free-standing (001) slab of nonpolar orthorhombic (Pbcn) HfO₂ with 5 cation layers, pristine surface, indexed using lattice parameters 4.9, 5.7 and 5.2 Å | r2SCAN+rVV10 (remark: not checked against measurements; the k-mesh can miss a band edge) | electron affinity (from the bulk band edge, mean of both faces) 2.29 eV
substrate-free ZrO₂ film 7 cation layers thick, cut parallel to the (100) plane of the monoclinic P21/c crystal, clean surface | r2SCAN+rVV10 (remark: not checked against measurements; the k-mesh can miss a band edge) | electron affinity (from the bulk band edge, face with the higher vacuum level) 3.63 eV | electron affinity (from the bulk band edge, face with the lower vacuum level) 3.35 eV
vacuum-separated Hf₀.₅Zr₀.₅O₂ (101) slab containing 5 cation planes and constructed from the tetragonal structure (space group P42/nmc), indexing cell: 3.6 × 3.6 × 5.2 Å, cation order: alternating Hf/Zr planes, adsorbates: none | one-shot HSE06 on r2SCAN+rVV10 orbitals and geometries (remark: not checked against measurements; the k-mesh can miss a band edge) | electron affinity (from the bulk band edge, mean of both faces) 2.31 eV